formula, space group, system, functional, remark, result
SnGe3O8, #65, uniaxially strained by -1.5% along [001], PET-MAD-S 1.6 (machine-learned potential), -, "strain energy 2.947 meV per atom; σ (uniaxial, tension positive) -6.368 GPa"
hexagonal FeTe, #194, uniaxially strained by +1% along [0001], DFT (LDA), doubtful, "strain energy 1.018 meV per atom; σ (uniaxial, tension positive) 1.450 GPa"
Hf3Nb4C3N4, #8, uniaxially strained by +0.5% along [010], SevenNet-l3i5 (machine-learned potential), -, "strain energy 0.270 meV per atom; σ (uniaxial, tension positive) 1.508 GPa"
10H-ZnS, #186, ε_biax = -0.8% in the (10-10) plane, PET-MAD-S 1.6 (machine-learned potential), -, strain energy 0.993 meV per atom; ⟨σ_∥⟩ (tension positive) -1.053 GPa
SnGeSe2, #166, "uniaxial strain ∥ [11-20]: +3.6%, transverse dimensions constant", DFT (r2SCAN), -, "strain energy 9.835 meV per atom; σ (uniaxial, tension positive) 3.428 GPa"
CuGaO2, R3m, +0.75% uniaxial strain along [11-20], MACE-MPA-0 (machine-learned potential), -, "strain energy 0.204 meV per atom; σ (uniaxial, tension positive) 0.701 GPa"
YNi2Si2, #139, uniaxially strained by +1% along [001], PET-OMat-S (machine-learned potential), -, "strain energy 0.616 meV per atom; σ (uniaxial, tension positive) 1.352 GPa"
SnSiO4, P2, -2.4% biaxial strain in the (100) plane, MACE-MPA-0 (machine-learned potential), -, strain energy 3.140 meV per atom; ⟨σ_∥⟩ (tension positive) -1.434 GPa
4H-SiC, P63mc, +4.5% biaxial strain in the (0001) plane, DFT (LDA), -, strain energy 72.08 meV per atom; ⟨σ_∥⟩ (tension positive) 23.29 GPa
stannite Cu2MnSnS4, #121, uniaxially strained by +0.75% along [100], MACE-MPA-0 (machine-learned potential), -, "strain energy 0.115 meV per atom; σ (uniaxial, tension positive) 0.239 GPa"
Sn2Ge3Te5, #12, under +2.4% shear between [100] and [010], MACE-MPA-0 (machine-learned potential), -, strain energy 2.672 meV per atom; shearing stress 1.220 GPa
Mo3C2P, #155, ε_biax = +2% in the (0001) plane, PET-OMat-S (machine-learned potential), -, strain energy 12.95 meV per atom; ⟨σ_∥⟩ (tension positive) 8.437 GPa
ScHf2TaO8, I-4, +1% biaxial strain in the (001) plane, PET-OMat-S (machine-learned potential), -, strain energy 3.061 meV per atom; ⟨σ_∥⟩ (tension positive) 4.321 GPa
SrZrGaSb, #38, uniaxially strained by +2% along [100], DFT-PBE, doubtful, "strain energy 1.247 meV per atom; σ (uniaxial, tension positive) -0.557 GPa"
InGa4P2Sb3, R3m, -1.5% biaxial strain in the (0001) plane, PET-OMat-S (machine-learned potential), -, strain energy 4.499 meV per atom; ⟨σ_∥⟩ (tension positive) -1.817 GPa
Ti2Ta2Ru5Ni, #99, uniaxially strained by -3.6% along [100], PET-OMat-S (machine-learned potential), -, "strain energy 14.49 meV per atom; σ (uniaxial, tension positive) -8.836 GPa"
Mg2CdPI2Cl, P4/mmm, -1% uniaxial strain along [001], PET-OMAD-S (machine-learned potential), -, "strain energy 0.713 meV per atom; σ (uniaxial, tension positive) -0.917 GPa"
HfTi2IrSi4, Pm, +1.5% biaxial strain in the (001) plane, MACE-MPA-0 (machine-learned potential), -, strain energy 3.689 meV per atom; ⟨σ_∥⟩ (tension positive) 2.569 GPa
Ga4TeSe2S, #156, "-4.5% equibiaxial strain in (0001), other strain components zero", PET-MAD-S 1.6+D3(BJ) (machine-learned potential), -, strain energy 42.89 meV per atom; ⟨σ_∥⟩ (tension positive) -6.735 GPa
Cd2HgTe3, #21, ε_biax = +1% in the (001) plane, DFT-PBE, -, strain energy 0.702 meV per atom; ⟨σ_∥⟩ (tension positive) 0.343 GPa
TiTa2W3, #10, "+2.4% equibiaxial strain in (100), other strain components zero", EAM (force field), -, strain energy 29.08 meV per atom; ⟨σ_∥⟩ (tension positive) 10.99 GPa
GeSe, -, "two-dimensional structure, biaxial strain ε_∥ = -0.8%", PW91, -, strain energy 1.221 meV per atom; avg. in-plane σ_2D (tension > 0) -0.466 N/m
CdSb, Pbca, +0.5% biaxial strain in the (001) plane, vdW-DF-C09, -, strain energy 0.327 meV per atom; ⟨σ_∥⟩ (tension positive) 0.353 GPa
Sn3SiGe4, #156, "+1.5% equibiaxial strain in (0001), other strain components zero", GFN1-xTB (tight binding), -, strain energy 5.453 meV per atom; ⟨σ_∥⟩ (tension positive) 2.046 GPa